a-InGaZnO4 cooled at a rate of 270 × 10¹² K/s, O atom (bonded to 1 In, 2 Ga and 1 Zn; to 1 In, 1 Ga and 1 Zn without the defect; 2.71 Å from the defect) at an O vacancy holding two H (charge 0; as two H on metals; the missing O was bonded to 1 In, 1 Ga and 2 Zn; nearest metals Ga at 1.9 Å, Zn at 2.1 Å, Zn at 3.1 Å, In at 3.3 Å and In at 3.4 Å) by HSE06 on r2SCAN geometries (remark: such values missed their lab check; a learned potential made the glass; includes a lasting rearrangement of the glass) → NQCC C_Q for ¹⁷O 3.24 MHz